compound & system & functional & remark & result \\
\hline
adsorbate-free RuAl(110) & ordered monolayer of the carboxylic acid C5H10O2 (R-COOH → RCOO* + ½ H2, R = butyl), coverage 3.99 molecules nm⁻², 1 per surface cell & rev-vdW-DF2 & this kind of calculation missed its lab check; r2SCAN+rVV10's magnetism here may be an artefact; such changes were mostly too negative & change in work function on coating -1.13 eV \\
(0001) face of bare ruthenium & ordered monolayer of the sulfonic acid C6H6O3S (R-SO3H → RSO3* + ½ H2, R = phenyl), coverage 3.17 molecules nm⁻², 1 per surface cell & optB88-vdW on rev-vdW-DF2 geometries & this kind of calculation missed its lab check; such changes were mostly too negative; noisy by about 0.05 eV & change in work function on coating -2.67 eV \\
clean rutile SnO2 (110) surface & ordered monolayer of the thiol C6HF5S (R-SH → RS* + H*, R = pentafluorophenyl, H* on a surface anion), coverage 3.11 molecules nm⁻², 2 per surface cell & rev-vdW-DF2 & this kind of calculation missed its lab check; sensitive to the slab's thickness; such changes were mostly too negative & change in work function on coating (the step in the vacuum level, with no band bending) -0.22 eV \\
clean rutile TiO2 (110) surface & ordered monolayer of the phosphonic acid C12H11O3P (R-PO(OH)2 → RPO3H* + H*, R = biphenyl-4-yl, H* on a surface anion), coverage 2.61 molecules nm⁻², 1 per surface cell & BEEF-vdW on rev-vdW-DF2 geometries & this kind of calculation missed its lab check; sensitive to the slab's thickness; such changes were mostly too negative & change in work function on coating (the step in the vacuum level, with no band bending) -1.16 eV \\
bare RuO2(110) & ordered monolayer of the phosphonic acid C4H11O3P (R-PO(OH)2 → RPO3H* + H*, R = butyl, H* on a surface anion), 3.4 molecules per nm², 2 per cell & BEEF-vdW on rev-vdW-DF2 geometries & this kind of calculation missed its lab check; r2SCAN+rVV10's magnetism here may be an artefact; such changes were mostly too negative; a proton has passed between the heads, so the equation gives their average form; without spin, though the layer may be magnetic & change in work function on coating -0.52 eV \\
adsorbate-free NiAl(110) & ordered monolayer of the alkyne C8H6 (R-C≡CH → RCC* + ½ H2, R = phenyl), coverage 4.33 molecules nm⁻², 2 per surface cell & r2SCAN+rVV10 on rev-vdW-DF2 geometries & this kind of calculation missed its lab check; such changes were mostly too negative & change in work function on coating -1.74 eV \\
(0001) face of bare titanium & ordered monolayer of the amine C8H19N (R-NH2 → RNH2*, R = octyl), coverage 4.49 molecules nm⁻², 1 per surface cell & BEEF-vdW on rev-vdW-DF2 geometries & this kind of calculation missed its lab check; r2SCAN+rVV10's magnetism here may be an artefact; such changes were mostly too negative; without spin, though the layer may be magnetic & change in work function on coating -2.67 eV \\
adsorbate-free GaN(10-10) & ordered monolayer of the phosphonic acid C18H39O3P (R-PO(OH)2 → RPO3H* + H*, R = octadecyl, H* on a surface anion), coverage 3.04 molecules nm⁻², 1 per surface cell & r2SCAN+rVV10 on rev-vdW-DF2 geometries & this kind of calculation missed its lab check; such changes were mostly too negative; protons moved, so the layer isn't quite the equation's product & change in work function on coating (the step in the vacuum level, with no band bending) 0.60 eV \\
(111) face of bare silver & ordered monolayer of the sulfonic acid C10H5F17O3S (R-SO3H → RSO3* + ½ H2, R = 1H,1H,2H,2H-perfluorodecyl), coverage 2.32 molecules nm⁻², 1 per surface cell & BEEF-vdW on rev-vdW-DF2 geometries & this kind of calculation missed its lab check; such changes were mostly too negative & change in work function on coating 0.99 eV \\
(111) face of bare rhodium & ordered monolayer of the carboxylic acid C11H5F17O2 (R-COOH → RCOO* + ½ H2, R = 1H,1H,2H,2H-perfluorodecyl), coverage 2.3 molecules nm⁻², 1 per surface cell & rev-vdW-DF2 & this kind of calculation missed its lab check; such changes were mostly too negative & change in work function on coating -0.64 eV \\
(0001) face of bare rhenium & ordered monolayer of the phosphonic acid C6H7O3P (R-PO(OH)2 → RPO3H* + ½ H2, R = phenyl), coverage 3.81 molecules nm⁻², 2 per surface cell & r2SCAN+rVV10 on rev-vdW-DF2 geometries & this kind of calculation missed its lab check; such changes were mostly too negative & change in work function on coating -2.72 eV \\
bare (1-102) surface of α-Al2O3 & ordered monolayer of the carboxylic acid C9H18O2 (R-COOH → RCOO* + H*, R = octyl, H* on a surface anion), coverage 4.11 molecules nm⁻², 1 per surface cell & rev-vdW-DF2 & this kind of calculation missed its lab check; such changes were mostly too negative & change in work function on coating (the step in the vacuum level, with no band bending) -1.45 eV \\
clean β-Ga2O3 (010) surface & ordered monolayer of the amine C10H6F17N (R-NH2 → RNH2*, R = 1H,1H,2H,2H-perfluorodecyl), coverage 1.46 molecules nm⁻², 1 per surface cell & optB88-vdW on rev-vdW-DF2 geometries & this kind of calculation missed its lab check; such changes were mostly too negative & change in work function on coating (the step in the vacuum level, with no band bending) -0.66 eV \\
clean monoclinic ZrO2(-111) & ordered monolayer of the sulfonic acid C10H5F17O3S (R-SO3H → RSO3* + H*, R = 1H,1H,2H,2H-perfluorodecyl, H* on a surface anion), coverage 3.38 molecules nm⁻², 3 per surface cell & r2SCAN+rVV10 on rev-vdW-DF2 geometries & this kind of calculation missed its lab check; such changes were mostly too negative & change in work function on coating (the step in the vacuum level, with no band bending) 0.73 eV \\
(111) face of bare nickel & ordered monolayer of the thiol C12H10S (R-SH → RS* + ½ H2, R = biphenyl-4-yl), coverage 4.81 molecules nm⁻², 2 per surface cell & r2SCAN+rVV10 on rev-vdW-DF2 geometries & this kind of calculation missed its lab check; such changes were mostly too negative & change in work function on coating -1.91 eV \\
bare Pt(111) & ordered monolayer of the thiol C11H25NS (R-SH → RS* + ½ H2, R = 11-aminoundecyl), 4.28 molecules per nm², 2 per cell & r2SCAN+rVV10 on rev-vdW-DF2 geometries & this kind of calculation missed its lab check; such changes were mostly too negative & change in work function on coating -2.49 eV \\
adsorbate-free TiN(100) & ordered monolayer of the phosphonic acid C18H39O3P (R-PO(OH)2 → RPO3H* + ½ H2, R = octadecyl), coverage 3.2 molecules nm⁻², 2 per surface cell & optB88-vdW on rev-vdW-DF2 geometries & this kind of calculation missed its lab check; such changes were mostly too negative; noisy by about 0.05 eV & change in work function on coating 0.36 eV \\
adsorbate-free AlN(10-10) & ordered monolayer of the sulfonic acid C10H5F17O3S (R-SO3H → RSO3* + H*, R = 1H,1H,2H,2H-perfluorodecyl, H* on a surface anion), coverage 2.16 molecules nm⁻², 1 per surface cell & BEEF-vdW on rev-vdW-DF2 geometries & this kind of calculation missed its lab check; such changes were mostly too negative & change in work function on coating (the step in the vacuum level, with no band bending) -0.41 eV \\
4H-polytype SiC(0001) with every topmost Si atom bearing one OH & ordered monolayer of the aminosilane C16H34F3NSi (O-H* + R-SiMe2(NMe2) → O-SiMe2R* + HNMe2, R = 12,12,12-trifluorododecyl), coverage 2.04 molecules nm⁻², 1 per surface cell & BEEF-vdW on rev-vdW-DF2 geometries & this kind of calculation missed its lab check; on the hexagonally stacked one of this polytype's two terraces; such changes were mostly too negative; the uncoated slab has two close forms, which differ in work function; the reference surface relaxed to a lower form & change in work function on coating (the step in the vacuum level, with no band bending) 0.67 eV \\
clean rutile GeO2 (110) surface & ordered monolayer of the carboxylic acid C9H18O2 (R-COOH → RCOO* + H*, R = octyl, H* on a surface anion), coverage 2.8 molecules nm⁻², 1 per surface cell & rev-vdW-DF2 & this kind of calculation missed its lab check; sensitive to the slab's thickness; such changes were mostly too negative & change in work function on coating (the step in the vacuum level, with no band bending) -2.60 eV \\
clean wz-ZnO(10-10) surface & ordered monolayer of the thiol C12H10S (R-SH → RS* + H*, R = biphenyl-4-yl, H* on a surface anion), coverage 2.39 molecules nm⁻², 2 per surface cell & optB88-vdW on rev-vdW-DF2 geometries & this kind of calculation missed its lab check; such changes were mostly too negative & change in work function on coating (the step in the vacuum level, with no band bending) -0.69 eV \\
diamond(111) fully terminated by H, one H per top-layer C atom & ordered monolayer of the alkene C10H20 (C-H* + R-CH=CH2 → C-CH2CH2R*, R = octyl), coverage 3.65 molecules nm⁻², 1 per surface cell & r2SCAN+rVV10 on rev-vdW-DF2 geometries & this kind of calculation missed its lab check; such changes were mostly too negative & change in work function on coating (the step in the vacuum level, with no band bending) -0.35 eV \\
bare tetragonal SrTiO3(001), SrO-ended & ordered monolayer of the phosphonic acid C12H27O3P (R-PO(OH)2 → RPO3H* + H*, R = dodecyl, H* on a surface anion), coverage 4.95 molecules nm⁻², 3 per surface cell & BEEF-vdW on rev-vdW-DF2 geometries & this kind of calculation missed its lab check; such changes were mostly too negative & change in work function on coating (the step in the vacuum level, with no band bending) 1.87 eV \\
(110) face of bare copper & ordered monolayer of the amine C8H19N (R-NH2 → RNH2*, R = octyl), coverage 4.46 molecules nm⁻², 2 per surface cell & BEEF-vdW on rev-vdW-DF2 geometries & this kind of calculation missed its lab check; such changes were mostly too negative; a thicker slab binds a little more weakly & change in work function on coating -2.51 eV \\
bare Al(111) & ordered monolayer of the carboxylic acid C5H10O2 (R-COOH → RCOO* + ½ H2, R = butyl), 4.15 molecules per nm², 2 per cell & optB88-vdW on rev-vdW-DF2 geometries & this kind of calculation missed its lab check; such changes were mostly too negative; noisy by about 0.05 eV; a thicker slab binds a little more weakly & change in work function on coating -1.59 eV \\
H-terminated Ge(111) (one H per surface Ge atom) & ordered monolayer of the alkyne C12H5F17 (Ge-H* + R-C≡CH → Ge-CH=CHR*, R = 1H,1H,2H,2H-perfluorodecyl), coverage 2.89 molecules nm⁻², 2 per surface cell & r2SCAN+rVV10 on rev-vdW-DF2 geometries & this kind of calculation missed its lab check; such changes were mostly too negative & change in work function on coating (the step in the vacuum level, with no band bending) 0.92 eV \\
adsorbate-free ZrN(100) & ordered monolayer of the amine C4H11N (R-NH2 → RNH2*, R = butyl), coverage 3.18 molecules nm⁻², 1 per surface cell & r2SCAN+rVV10 on rev-vdW-DF2 geometries & this kind of calculation missed its lab check; such changes were mostly too negative & change in work function on coating -1.24 eV \\
adsorbate-free MgO(100) & ordered monolayer of the phosphonic acid C8H19O3P (R-PO(OH)2 → RPO3H* + H*, R = octyl, H* on a surface anion), coverage 3.79 molecules nm⁻², 1 per surface cell & optB88-vdW on rev-vdW-DF2 geometries & this kind of calculation missed its lab check; such changes were mostly too negative & change in work function on coating (the step in the vacuum level, with no band bending) 1.00 eV \\
(111) face of bare iridium & ordered monolayer of the phosphonic acid C10H6F17O3P (R-PO(OH)2 → RPO3H* + ½ H2, R = 1H,1H,2H,2H-perfluorodecyl), coverage 2.62 molecules nm⁻², 1 per surface cell & rev-vdW-DF2 & this kind of calculation missed its lab check; such changes were mostly too negative & change in work function on coating -1.35 eV \\
bare WC(0001), ending in W & ordered monolayer of the thiol C18H38S (R-SH → RS* + ½ H2, R = octadecyl), 3.9 molecules per nm², 2 per cell & rev-vdW-DF2 & this kind of calculation missed its lab check; such changes were mostly too negative & change in work function on coating -2.18 eV \\